At the DFT (PBE) level, ZnCdTe2 (space group Pmc2_1) shows a shear modulus (Hill average) of 16.73 GPa, a Young's modulus (Hill average) of 43.92 GPa, a Poisson's ratio (Hill average) of 0.313, a longitudinal speed of sound in a polycrystal of 3.346 km/s and a transverse speed of sound in a polycrystal of 1.746 km/s. According to PET-OMat-S+D3(BJ) (machine-learned potential), CsRbMgSe2 (space group P-4m2) has a shear modulus (Hill average) of 9.68 GPa, a Young's modulus (Hill average) of 25.77 GPa, an elastic constant C11 of 34.64 GPa, an elastic constant C12 of 24.67 GPa, an elastic constant C13 of 17.43 GPa and an elastic constant C33 of 41.00 GPa. According to MACE-MPA-0 (machine-learned potential), Ni2SnBi (space group P-6m2) has a shear modulus (Hill average) of 42.16 GPa, a Young's modulus (Hill average) of 109.2 GPa, an elastic constant C11 of 137.4 GPa, an elastic constant C12 of 75.32 GPa, an elastic constant C13 of 61.22 GPa and an elastic constant C33 of 130.0 GPa. According to DFT (PBEsol), PbSn4S5 (space group I4/mmm) has a shear modulus (Hill average) of 31.81 GPa, a Young's modulus (Hill average) of 81.35 GPa, an elastic constant C11 of 103.9 GPa, an elastic constant C12 of 65.12 GPa, an elastic constant C13 of 15.44 GPa and an elastic constant C33 of 151.3 GPa.